Crystal & Symmetry & Case & Functional & Result \\
\hline
Nb2MoO8 & Cmm2 & - & PET-OMat-S (machine-learned potential) & lowest optical phonon at the zone centre (negative if imaginary) -259.3 cm⁻¹ \\
Ni4AuPdRh2Ge4 & No. 107 & +1.6% biaxial strain parallel to (001), zero out-of-plane strain & PET-OMAD-S (machine-learned potential) & lowest optical phonon at the zone centre (negative if imaginary) 61.95 cm⁻¹ \\
Mg2YSbO6 & No. 146 & using the YCd2SbO6 cell parameters & r2SCAN+D3(BJ) & lowest optical phonon at the zone centre (negative if imaginary) 145.2 cm⁻¹; mean electronic relative permittivity 3.635; long-wavelength refractive index (mean over directions) 1.907; birefringence (extraordinary less ordinary index) -0.040 \\
Bi3AgS6 & No. 2 & uniaxial ε_[010] = +1.6%, ε⊥ = 0 & DFT-r2SCAN & lowest optical phonon at the zone centre (negative if imaginary) 28.96 cm⁻¹ \\